Simulation summary

According to HSE06 on r2SCAN geometries, a Zn atom (bonded to 4 O; 2.49 Å from the defect) at interstitial H (charge +1; as a hydroxyl; nearest metals Zn at 2.5 Å, Zn at 2.5 Å, Zn at 2.5 Å, Zn at 2.8 Å and Zn at 2.8 Å) in amorphous gallium-zinc oxide (1:2 Ga:Zn) (remark: such values missed their lab check; a learned potential made the glass) has a ⁶⁷Zn NQCC (C_Q) of 18.5 MHz. According to LAK on r2SCAN geometries, a Zn atom (bonded to 4 O; 3.22 Å from the defect) at an O vacancy with one H 3.9 Å away (charge -1; as H on metal; the missing O was bonded to 1 In and 3 Zn; the metals nearest to the vacant site are In at 1.7 Å, Zn at 1.8 Å, In at 2.4 Å, In at 2.5 Å and Zn at 3.2 Å) in amorphous indium-zinc oxide (1:2 In:Zn) (remark: such values missed their lab check; a learned potential made the glass; it may ionize in a larger cell; metals trap two of the electrons, and in HSE06 such forms are almost never as stable as charge +1; includes a lasting rearrangement of the glass) has a ⁶⁷Zn NQCC (C_Q) of 17.6 MHz. According to LAK on r2SCAN geometries, a Zn atom (bonded to 4 O at 1.92 to 2.00 Å) (the higher in coupling of 2 such) in amorphous In-Zn oxide (In:Zn = 1:5) (defect-free, quenched sample 5) (remark: such values missed their lab check; a learned potential made the glass) has a ⁶⁷Zn NQCC (C_Q) of 12.5 MHz. According to HSE06 on r2SCAN geometries, a Zn atom (bonded to 3 O; to 4 O without the defect; 1.69 Å from the defect) at an O vacancy with one H 2.4 Å away (charge -1; as H on metal; the missing O was bonded to 1 Ga and 2 Zn; the metals nearest to the vacant site are Ga at 1.4 Å, Zn at 1.6 Å, Zn at 1.7 Å, Ga at 3.3 Å and Ga at 3.4 Å) in amorphous gallium-zinc oxide (1:1 Ga:Zn) (remark: such values missed their lab check; a learned potential made the glass; metals trap two of the electrons) has a ⁶⁷Zn NQCC (C_Q) of -19.0 MHz. At the HSE06 on r2SCAN geometries level, a Zn atom (neighbours O at 1.90, 1.94 and 2.07 Å; H at 1.74 Å; nearest metal Ga at 3.18 Å; 1.74 Å from the defect) at an O vacancy holding one H (charge +1; as H on metal; the missing O was bonded to 1 In, 1 Ga and 1 Zn; nearest metals Zn at 1.8 Å, In at 2.0 Å, Ga at 2.5 Å, Ga at 3.3 Å and In at 3.7 Å) in amorphous InGaZnO4 (cooled at 3 K/ps) (remark: such values missed their lab check; a learned potential made the glass; the sign means little, as η is near 1) shows a ⁶⁷Zn NQCC (C_Q) of -20.9 MHz and an electric field gradient asymmetry parameter of 0.87. According to HSE06 on r2SCAN geometries, a Zn atom (bonded to 5 O; 2.69 Å from the defect) at an O vacancy holding two H (charge +2; as one H on metal and a hydroxyl; the missing O was bonded to 3 In and 1 Zn; nearest metals In at 2.2 Å, In at 2.4 Å, Zn at 2.5 Å, In at 3.1 Å and In at 3.2 Å) in amorphous In-Ga-Zn oxide (In:Ga:Zn = 1:3:6) (remark: such values missed their lab check; a learned potential made the glass) has a ⁶⁷Zn NQCC (C_Q) of 17.5 MHz. According to r2SCAN with semicore states, a Zn atom (bonded to 4 O at 1.96 to 2.02 Å) in amorphous gallium-zinc oxide (1:5 Ga:Zn) (non-defective cell, melt-quench realization 6) (remark: such values missed their lab check; a learned potential made the glass) has a ⁶⁷Zn NQCC (C_Q) of -13.6 MHz. At the r2SCAN with semicore states level, a Zn atom (bonded to 5 O at 1.97 to 2.23 Å) in amorphous In-Ga-Zn-O (In:Ga:Zn = 2:1:2) (non-defective cell, melt-quench realization 6) (remark: such values missed their lab check; a learned potential made the glass) shows a ⁶⁷Zn NQCC (C_Q) of -20.0 MHz. At the r2SCAN meta-GGA level, a Zn atom (bonded to 4 O; 2.60 Å from the defect) at an O vacancy holding two H (charge 0; as two H on metals; the missing O was bonded to 1 In, 1 Ga and 2 Zn; nearest metals Ga at 1.8 Å, Zn at 2.1 Å, In at 2.4 Å, Zn at 2.6 Å and Ga at 3.3 Å) in amorphous In-Ga-Zn-O (In:Ga:Zn = 1:1:4) (remark: such values missed their lab check; a learned potential made the glass) shows a ⁶⁷Zn NQCC (C_Q) of -18.2 MHz and an electric field gradient asymmetry parameter of 0.68. According to LAK on r2SCAN geometries, a Zn atom (bonded to 4 O; 2.47 Å from the defect) at interstitial H (charge +1; as a hydroxyl; nearest metals Ga at 2.3 Å, Zn at 2.5 Å, Zn at 2.5 Å, Ga at 2.9 Å and Ga at 3.1 Å) in amorphous gallium-zinc oxide (2:1 Ga:Zn) (remark: such values missed their lab check; a learned potential made the glass) has a ⁶⁷Zn NQCC (C_Q) of -17.8 MHz. According to LAK on r2SCAN geometries, a Zn atom (bonded to 3 O; to 4 O without the defect; 2.59 Å from the defect) at an O vacancy (charge 0; the missing O was bonded to 2 In, 1 Ga and 1 Zn; nearest metals In at 1.7 Å, In at 1.9 Å, Zn at 2.6 Å, Ga at 3.2 Å and Ga at 3.3 Å) in amorphous In-Ga-Zn-O (In:Ga:Zn = 5:1:3) (remark: such values missed their lab check; a learned potential made the glass) has a ⁶⁷Zn NQCC (C_Q) of 57.8 MHz. At the r2SCAN meta-GGA level, a Zn atom (bonded to 4 O; 3.56 Å from the defect) at an O vacancy holding two H (charge 0; as two H on metals; the missing O was bonded to 2 In and 2 Zn; nearest metals In at 2.2 Å, In at 2.2 Å, Zn at 2.4 Å, Zn at 3.1 Å and Zn at 3.1 Å) in amorphous In-Ga-Zn-O (In:Ga:Zn = 2:1:3) (remark: such values missed their lab check; a learned potential made the glass) shows a ⁶⁷Zn NQCC (C_Q) of 22.3 MHz and an electric field gradient asymmetry parameter of 0.81. At the LAK on r2SCAN geometries level, a Zn atom (bonded to 4 O at 1.92 to 2.06 Å) in amorphous indium-zinc oxide (1:3 In:Zn) (non-defective cell, melt-quench realization 7) (remark: such values missed their lab check; a learned potential made the glass) shows a ⁶⁷Zn NQCC (C_Q) of -19.3 MHz. At the LAK on r2SCAN geometries level, a Zn atom (bonded to 5 O; 2.90 Å from the defect) at interstitial H (charge -1; as H on metal; nearest metals Zn at 1.8 Å, In at 1.9 Å, Zn at 2.3 Å, Zn at 2.9 Å and In at 3.5 Å) in amorphous indium-zinc oxide (2:1 In:Zn) (remark: such values missed their lab check; a learned potential made the glass; usually not the lowest form at this charge) shows a ⁶⁷Zn NQCC (C_Q) of -22.6 MHz. At the LAK on r2SCAN geometries level, a Zn atom (bonded to 4 O; to 5 O without the defect; 3.72 Å from the defect) at interstitial H (charge -1; as H on metal; nearest metals Zn at 1.7 Å, Ga at 1.9 Å, Zn at 2.4 Å, Ga at 2.5 Å and In at 3.4 Å) in amorphous In-Ga-Zn-O (In:Ga:Zn = 1:2:1) (remark: such values missed their lab check; a learned potential made the glass; usually not the lowest form at this charge) shows a ⁶⁷Zn NQCC (C_Q) of -22.7 MHz. According to r2SCAN meta-GGA, a Zn atom (bonded to 4 O; 3.09 Å from the defect) at an O vacancy with one H 2.7 Å away (charge -1; as H on metal; the missing O was bonded to 1 In and 3 Zn; the metals nearest to the vacant site are Zn at 1.6 Å, Zn at 1.8 Å, In at 2.0 Å, Zn at 2.2 Å and Zn at 3.1 Å) in amorphous In-Ga-Zn-O (In:Ga:Zn = 5:1:6) (remark: such values missed their lab check; a learned potential made the glass; it may ionize in a larger cell; metals trap two of the electrons, and in HSE06 such forms are almost never as stable as charge +1) has a ⁶⁷Zn NQCC (C_Q) of -16.9 MHz and an electric field gradient asymmetry parameter of 0.57.